{"formula": "amorphous Si3N4 surface with 4.3 NH2 nm⁻² and 4.3 NH nm⁻²", "case": "reaction [C2H3O2]* + HfCpCl3 → Cl* + [C2H3O2]Hf(C5H5)Cl2 (HfCpCl3 = trichloro(cyclopentadienyl)hafnium) at a full inhibitor layer of acetic acid (bound by AcOH + NH2* → C2H3O2* + NH3; 4.3 per nm²), less one molecule per cell,, 1.16 nm² cell, gas at 10 Pa", "xc": "transition-state theory on ωB97M-V//r²SCAN+rVV10", "remark": "not checked against measurements; its edge-sharing tetrahedra may be unusually reactive; one patch of a glass that a learned potential made; the slab has a lower form; with estimated vibrations", "log10(r_net / s⁻¹) per site at 150 °C, competing reactions neglected": -11.9, "log10(r_net / s⁻¹) per site at 250 °C, competing reactions neglected": -7.1, "log10(r_net / s⁻¹) per site at 350 °C, competing reactions neglected": -5.5}
{"formula": "clean TiN(100) surface", "case": "reaction Ru(C6H6)(chd) → Ru(chd)* + C6H6* (Ru(C6H6)(chd) = (benzene)(1,3-cyclohexadiene)ruthenium) at a full inhibitor layer of aniline (bound by aniline → C6H6N* + ½ H2; 4.5 per nm²), 1.78 nm² cell, gas at 10 Pa", "xc": "transition-state theory on optB88-vdW//r²SCAN+rVV10", "remark": "not checked against measurements; a structure isn't fully relaxed; from a constrained structure, not a true saddle; the final products' energy is unknown; with estimated vibrations", "log10(r_net / s⁻¹) per site at 150 °C, competing reactions neglected": -72.0, "log10(r_net / s⁻¹) per site at 250 °C, competing reactions neglected": -58.5, "log10(r_net / s⁻¹) per site at 350 °C, competing reactions neglected": -49.2}
{"formula": "a-SiO2 (4.1 OH/nm²)", "case": "reaction O-H* + RuO4 → O-RuO3(OH)* at a full inhibitor layer of pivalic acid (bound by tBuCOOH + OH* → C5H9O2* + H2O; 2.8 per nm²), less one molecule per cell,, 1.45 nm² cell, gas at 10 Pa", "xc": "transition-state theory on rev-vdW-DF2//r²SCAN+rVV10", "remark": "not checked against measurements; one patch of a glass that a learned potential made; the product can fall back, so it assumes a further step that takes 1 s; the slab has a lower form; with estimated vibrations", "log10(r_net / s⁻¹) per site at 150 °C, competing reactions neglected": -21.6, "log10(r_net / s⁻¹) per site at 250 °C, competing reactions neglected": -19.8, "log10(r_net / s⁻¹) per site at 350 °C, competing reactions neglected": -18.5}
{"formula": "bare W(110)", "case": "reaction Mo(CO)6 → Mo(CO)6* (between the inhibitors) at a full inhibitor layer of bis(dimethylamino)dimethylsilane (bound by SiMe2(NMe2)2 → SiC4H12N* + C2H6N*; 1.3 per nm²), 1.48 nm² cell, gas at 10 Pa", "xc": "transition-state theory on r²SCAN+rVV10", "remark": "not checked against measurements; from a constrained structure, not a true saddle; the inhibitors move aside, over an unknown barrier; the top may be a constrained point on the way into the layer; with estimated vibrations", "log10(r_net / s⁻¹) per site at 150 °C, competing reactions neglected": 1.2, "log10(r_net / s⁻¹) per site at 250 °C, competing reactions neglected": 0.5, "log10(r_net / s⁻¹) per site at 350 °C, competing reactions neglected": 0.1}
{"formula": "F-terminated amorphous Al2O3 (7.2 F nm⁻²)", "case": "reaction F* + HfCl4 → Cl* + HfFCl3, 1.11 nm² cell, gas at 10 Pa", "xc": "transition-state theory on optB88-vdW//r²SCAN+rVV10", "remark": "r2SCAN+rVV10 missed its lab check on sticking probabilities; a higher saddle may lie on the way; a lower path may exist; includes a rearrangement of the surface; one patch of a glass that a learned potential made; other bonds change too; the saddle may be that of another motion; the slab has a lower form; with estimated vibrations", "log10(r_net / s⁻¹) per site at 150 °C, competing reactions neglected": 2.6, "log10(r_net / s⁻¹) per site at 250 °C, competing reactions neglected": 3.8, "log10(r_net / s⁻¹) per site at 350 °C, competing reactions neglected": 3.4, "log10(r_net / s⁻¹) per site at 450 °C, competing reactions neglected": 2.9}
{"formula": "bare Ru(0001) surface", "case": "reaction Ru(EtCp)2 → C14H17Ru* + H* (by C-H scission; Ru(EtCp)2 = bis(ethylcyclopentadienyl)ruthenium) at a full inhibitor layer of trimethylamine (bound by NMe3 → C3H8N* + ½ H2; 3.2 per nm²), less one molecule per cell,, 1.57 nm² cell, gas at 10 Pa", "xc": "transition-state theory on optB88-vdW//r²SCAN+rVV10", "remark": "not checked against measurements; assumes that the H is carried off; with estimated vibrations", "log10(r_net / s⁻¹) per site at 150 °C, competing reactions neglected": 4.2, "log10(r_net / s⁻¹) per site at 250 °C, competing reactions neglected": 4.1, "log10(r_net / s⁻¹) per site at 350 °C, competing reactions neglected": 3.9}
{"formula": "a-HfO2 (6.7 OH/nm²)", "case": "reaction O-H* + Hf(NMe2)4 → O-Hf(NMe2)3* + HNMe2 (Hf(NMe2)4 = tetrakis(dimethylamido)hafnium) at a full inhibitor layer of trichloro(propyl)silane (bound by Si(nPr)Cl3 + H* → SiC3H7Cl2* + HCl; 2.5 per nm²), 1.19 nm² cell, gas at 10 Pa", "xc": "transition-state theory on HSE06-D3(BJ)//r²SCAN+rVV10", "remark": "not checked against measurements; a higher saddle may lie on the way; a surface atom is drawn up, over an unknown barrier; an unconfirmed saddle; one patch of a glass that a learned potential made; other bonds change too; the separated products may be too high; with estimated vibrations", "log10(r_net / s⁻¹) per site at 150 °C, competing reactions neglected": -19.2, "log10(r_net / s⁻¹) per site at 250 °C, competing reactions neglected": -16.8, "log10(r_net / s⁻¹) per site at 350 °C, competing reactions neglected": -15.2}
{"formula": "bare Mo(110) surface", "case": "reaction InCp → C5H4In* + H* (by C-H scission; InCp = (cyclopentadienyl)indium), 1.12 nm² cell, gas at 10 Pa", "xc": "transition-state theory on r²SCAN+rVV10", "remark": "this method missed its lab check on sticking probabilities; a higher saddle may lie on the way; the adsorbed molecule has a nearly broken bond; with estimated vibrations", "log10(r_net / s⁻¹) per site at 150 °C, competing reactions neglected": 4.3, "log10(r_net / s⁻¹) per site at 250 °C, competing reactions neglected": 4.2, "log10(r_net / s⁻¹) per site at 350 °C, competing reactions neglected": 4.2, "log10(r_net / s⁻¹) per site at 450 °C, competing reactions neglected": 4.2}